Simulation summary

Pb2UCoO6 (Fm-3m) by HSE06 (remark: doubtful) -> electronic DOS in a window of about ±0.4 eV centered on the Fermi energy 0.333 states/eV per atom, spin polarisation of the electronic states near the Fermi level -99.70 %
CoPd$_{2}$Ni (R3m, #160) by SOGGA11 -> electronic DOS in a window of about ±0.4 eV centered on the Fermi energy 1.295 states/eV per atom, spin polarisation of the electronic states near the Fermi level -50.10 %, maximum atom-resolved spin moment 1.842 μB
Sr$_{3}$AlO (Pm$\bar{3}$m, #221), N dopant on an O site (N$_{O}$), 1 of 8 replaced by SCAN -> electronic DOS in a window of about ±0.4 eV centered on the Fermi energy 0.689 states/eV per atom
Zr$_{2}$Fe$_{3}$Si (P6$_{3}$/mmc, #194) by WC -> electronic DOS in a window of about ±0.4 eV centered on the Fermi energy 0.707 states/eV per atom, spin polarisation of the electronic states near the Fermi level -13.78 %, maximum atom-resolved spin moment 1.511 μB
SnZrNb$_{2}$S$_{8}$ (P3m1, #156), neutral S vacancy (V$_{S}$) (site 3 of 8), calculated in a cell of 48 atoms by rVV10 -> electronic DOS in a window of about ±0.4 eV centered on the Fermi energy 0.481 states/eV per atom
Ba$_{2}$Rh$_{3}$IrSn$_{4}$ (P$\bar{4}$m2, #115), Cd dopant on a Sn site (Cd$_{Sn}$) (site 2 of 3), 1 of 16 replaced by HSE06 -> electronic DOS in a window of about ±0.4 eV centered on the Fermi energy 0.453 states/eV per atom
MoPd9Ag2 (P4/mmm), Cd substituting for Ag, 1 in 4 by OFR2 -> electronic DOS in a window of about ±0.4 eV centered on the Fermi energy 0.949 states/eV per atom
CuO (P4$_{2}$/mmc, #131), Ag dopant on a Cu site (Ag$_{Cu}$), 1 of 16 replaced by PBEsol -> electronic DOS in a window of about ±0.4 eV centered on the Fermi energy 0.554 states/eV per atom
Hf$_{5}$Se$_{4}$ (I4/m, #87), S dopant on a Se site (S$_{Se}$), 1 of 12 replaced by BEEF-vdW -> electronic DOS in a window of about ±0.4 eV centered on the Fermi energy 0.508 states/eV per atom
Zr$_{2}$Cu$_{2}$GeSiP$_{2}$ (P$\bar{4}$m2, #115) by HISS -> electronic DOS in a window of about ±0.4 eV centered on the Fermi energy 0.101 states/eV per atom
Nb$_{5}$MoSn$_{2}$ (P$\bar{4}$m2, #115) by LDA -> electronic DOS in a window of about ±0.4 eV centered on the Fermi energy 0.994 states/eV per atom
ZrNbAl$_{4}$ (F$\bar{4}$3m, #216), neutral Nb vacancy (V$_{Nb}$), calculated in a cell of 24 atoms by revTPSS -> electronic DOS in a window of about ±0.4 eV centered on the Fermi energy 0.532 states/eV per atom
NbMo$_{11}$Al$_{4}$ (Amm2, #38), neutral Mo vacancy (V$_{Mo}$) (site 5 of 6), calculated in a cell of 32 atoms by HSE06 -> electronic DOS in a window of about ±0.4 eV centered on the Fermi energy 0.414 states/eV per atom
Mo$_{9}$NiSi$_{6}$ (C2, #5), neutral Si-on-Mo antisite defect (Si$_{Mo}$) (15-fold site), calculated in a cell of 32 atoms by LDA (VWN) -> electronic DOS in a window of about ±0.4 eV centered on the Fermi energy 0.630 states/eV per atom
Hf4FeP (P4/mcc) by r2SCAN -> electronic DOS in a window of about ±0.4 eV centered on the Fermi energy 0.843 states/eV per atom
ScZrN$_{2}$ (P4/mmm, #123), W dopant on a Sc site (W$_{Sc}$), 25% W-doped by MS0 -> electronic DOS in a window of about ±0.4 eV centered on the Fermi energy 0.282 states/eV per atom
Mg$_{4}$Ag$_{3}$In (P4/mmm, #123), Cd dopant on an In site (Cd$_{In}$), 1 of 4 replaced by LDA (remark: doubtful) -> electronic DOS in a window of about ±0.4 eV centered on the Fermi energy 0.252 states/eV per atom
C15 YbPt$_{2}$, neutral Yb vacancy (V$_{Yb}$), calculated in a cell of 24 atoms by LDA -> electronic DOS in a window of about ±0.4 eV centered on the Fermi energy 3.997 states/eV per atom
VCrIrSi (F-43m), In substituting for Si, 12.5% In by PBEsol -> electronic DOS in a window of about ±0.4 eV centered on the Fermi energy 0.610 states/eV per atom
In3Al2P5 (C2/m), Cd substituting for Al, 1 in 6 by PBEsol -> electronic DOS in a window of about ±0.4 eV centered on the Fermi energy 0.446 states/eV per atom
Ir$_{2}$Pt (Cmcm, #63), Ni dopant on a Pt site (Ni$_{Pt}$), 1 of 12 replaced by PBEsol -> electronic DOS in a window of about ±0.4 eV centered on the Fermi energy 1.171 states/eV per atom
Ti$_{6}$N (P$\bar{3}$1m, #162) by PBEsol -> electronic DOS in a window of about ±0.4 eV centered on the Fermi energy 0.964 states/eV per atom
Hf$_{4}$MoWPb$_{2}$ (P4/mmm, #123) by r2SCAN -> electronic DOS in a window of about ±0.4 eV centered on the Fermi energy 0.461 states/eV per atom, enthalpy of mixing ΔH$_{mix}$ from the P4/mmm end members Hf$_{2}$MoPb and Hf$_{2}$WPb -0.253 meV atom⁻¹
NpAl$_{2}$ (Fd$\bar{3}$m, #227), neutral Np vacancy (V$_{Np}$), calculated in a cell of 24 atoms by PBEsol+SOC -> electronic DOS in a window of about ±0.4 eV centered on the Fermi energy 1.643 states/eV per atom, total magnetic moment per cell 25.58 μB, maximum atom-resolved spin moment 3.407 μB, largest orbital moment magnitude on any atom 2.963 μB
Ta$_{14}$AuS$_{2}$ (R$\bar{3}$, #148), N dopant on a S site (N$_{S}$), 1 of 4 replaced by HSE06 -> electronic DOS in a window of about ±0.4 eV centered on the Fermi energy 0.506 states/eV per atom
CaZrIr$_{4}$Si$_{4}$ (P4/mmm, #123), Pt dopant on an Ir site (Pt$_{Ir}$), 1 of 12 replaced by vdW-DF-cx -> electronic DOS in a window of about ±0.4 eV centered on the Fermi energy 0.317 states/eV per atom
ZrPtIn2 (P4/mmm) by PBEsol -> electronic DOS in a window of about ±0.4 eV centered on the Fermi energy 0.458 states/eV per atom
MoCu3Te4 (P-43m), Se substituting for Te, 1 in 16 by LDA -> electronic DOS in a window of about ±0.4 eV centered on the Fermi energy 0.708 states/eV per atom
Ni$_{3}$AuO (Pm$\bar{3}$m, #221), Ga dopant on an Au site (Ga$_{Au}$), 1 of 7 replaced by r2SCAN -> electronic DOS in a window of about ±0.4 eV centered on the Fermi energy 0.988 states/eV per atom
NpAl$_{3}$ (Pm$\bar{3}$m, #221) by PBEsol (remark: not the ground state) -> electronic DOS in a window of about ±0.4 eV centered on the Fermi energy 1.667 states/eV per atom, spin polarisation of the electronic states near the Fermi level 66.94 %, maximum atom-resolved spin moment 3.314 μB; vs experiment: ordered moment = 1.2 μB (AuCu3 type, for Np, neutron diffraction or Mössbauer)
Ti$_{4}$Ta$_{3}$MoC$_{6}$ (P1, #1) by HSE06 -> electronic DOS in a window of about ±0.4 eV centered on the Fermi energy 0.285 states/eV per atom, enthalpy of mixing ΔH$_{mix}$ from the C2/m end members Ti$_{2}$Ta$_{2}$C$_{3}$ and Ti$_{2}$Mo$_{2}$C$_{3}$ 2.889 meV atom⁻¹
InTe (Fm-3m), As substituting for In, 12.5% As by MN12-SX -> electronic DOS in a window of about ±0.4 eV centered on the Fermi energy 0.387 states/eV per atom